DFT-PBEsol predicts that Mg2InN [P-3m1] has a ΔE<sub>f</sub> of -0.49 eV/atom. r2SCAN+rVV10 predicts that rhombohedral Be<sub>2</sub>(NH<sub>3</sub>)B<sub>2</sub>N<sub>2</sub>F<sub>4</sub> [R3, no. 146] has a net spin moment of 0.00 μB/atom. DFT-r2SCAN predicts that BaSn2 [P-3m1] has a B<sub>0</sub> of 37 GPa. DD-r2SCANH with spin-orbit coupling predicts that cubic RbBaSnNbO<sub>6</sub> [F-43m, no. 216] has a DD-r2SCANH minimum direct gap minus fundamental gap of 0.05 eV. r2SCAN+rVV10 predicts that orthorhombic Cs<sub>2</sub>(NO<sub>3</sub>)Cl [Pnma, no. 62] has a ρ of 3.66 g/cm³, an energy above the convex hull of competing phases of 28 meV atom⁻¹ and a crystal binding energy relative to isolated atoms of 3.77 eV/atom. r2SCAN with the coupling to phonons gives ScZr4N4 [I4/m] a r2SCAN electronic specific heat coefficient γ, including any spin-orbit correction of 14.67 mJ/(mol K²). AMSET (r2SCAN's bands fitted to HSE06's, with spin-orbit coupling) gives wurtzite beryllium telluride (temperature: 300, bands: hse06, carriers: holes, doping: 19) a Seebeck coefficient calculated with AMSET at room temperature and a hole concentration of 10¹⁹ cm⁻³ of 198 uV/K, a maximum p-type power factor at room temperature from AMSET of 13.9 μW/(cm K²), a maximum p-type power factor along the best axis at room temperature from AMSET of 14.8 μW/(cm K²), a p-type power factor anisotropy at room temperature (AMSET, best-axis peak over worst-axis value at the same doping) of 1.0 and a peak p-type ZT at room temperature with an assumed lattice thermal conductivity of 0.21. Boltzmann equation in r2SCAN, with Sn's mass set to 28 gives orthorhombic ZrSnO<sub>4</sub> [Cmmm, no. 65] (temperature: 300, mass of: Sn, mass: 28.0) an average lattice thermal conductivity at room temperature (BTE, r2SCAN) with the atomic mass of one element changed of 31.48 W/(m·K), a largest eigenvalue of κ<sub>lat</sub> (r2SCAN, phonon BTE, T = 300 K, one element's mass altered) of 45.76 W/(m·K), a lattice thermal conductivity along the least conductive direction at room temperature (BTE, r2SCAN, one element's atomic mass modified) of 22.81 W/(m·K), a r2SCAN-BTE phonon thermal conductivity anisotropy factor (highest/lowest direction) at room temperature after changing the atomic mass of one element of 2.01, a mean phonon thermal conductivity of the isotopically pure crystal at room temperature from the Boltzmann transport equation in r2SCAN, with the mass of one element altered of 32.31 W/(m·K) and a r²SCAN BTE mode-averaged phonon linewidth normalized by frequency at room temperature with mass substitution on one element of 1.08 %. DFT-r2SCAN predicts that B19 MoIr has a B<sub>0</sub> of 332 GPa. Boltzmann equation in PET-MAD, on a structure that the potential relaxed and DFT didn't gives ZnPd3O7 [C2/m] (temperature: 300) an average lattice thermal conductivity at room temperature from the Boltzmann transport equation with a machine-learned potential of 17.20 W/(m·K), a κ<sub>L</sub> along the highest-κ<sub>L</sub> direction (BTE, MLIP, 300 K) of 26.79 W/(m·K), a phonon thermal conductivity κ<sub>ph</sub> in the direction where it is lowest, from the Boltzmann equation with an ML potential at room temperature of 4.78 W/(m·K), a ratio of maximum to minimum directional lattice thermal conductivity at room temperature from the Boltzmann transport equation with a machine learning interatomic potential of 5.60, a MLIP-BTE average κ<sub>lat</sub> at room temperature with no isotope scattering of 17.83 W/(m·K) and a mean relative phonon linewidth at room temperature (BTE, machine-learning potential) of 1.00 %. G₀W₀@r2SCAN gives rhombohedral Ge<sub>2</sub>AsSe [R-3m, no. 166] (start: r²SCAN) a G0W0 quasiparticle lifetime of electrons 2 eV above the Fermi level of 16.7 fs, a hot-electron inelastic mean free path at 2 eV calculated with G0W0 of 19.2 nm, a τ<sub>h</sub> at 2 eV (G₀W₀) of 9.4 fs, a hole IMFP at 2 eV (G0W0) of 9.2 nm and a hot-electron inelastic mean free path at 5 eV calculated with G0W0 of 3.1 nm. DFT-r2SCAN predicts that NaBaCdGaS4 [I-4] has a clamped-ion dielectric permittivity ε(∞) of 4.79, a minimum optical phonon frequency at q = 0 of 68 1/cm, a maximum zone-center phonon frequency with LO-TO splitting of 377 1/cm and a mean polar phonon frequency of 130 1/cm. DFT-r2SCAN predicts that monoclinic KNa<sub>5</sub>AlAs<sub>3</sub> [C2/m, no. 12] has a ρ of 2.70 g/cm³, an energy above the convex hull of competing phases of 98 meV atom⁻¹ and a crystal binding energy relative to isolated atoms of 2.38 eV/atom. DFT-r2SCAN predicts that tetragonal Sc<sub>3</sub>ZrON<sub>3</sub> [P4mm, no. 99] has a ΔE<sub>f</sub> of -2.41 eV/atom. r2SCAN+U predicts that the cubic KTaSb<sub>2</sub>O<sub>6</sub>(210) surface [Pa-3, no. 205] has a surface formation energy of 0.75 J/m². DFT-r2SCAN predicts that orthorhombic antimony trioxide [Iba2, no. 45] (NSP calculation) has a ΔE<sub>f</sub> of -1.38 eV/atom. As measured, Sb2O3 (II, octahedral, Fd-3m) has a formation enthalpy of -166.6 kcal/mol (298 K).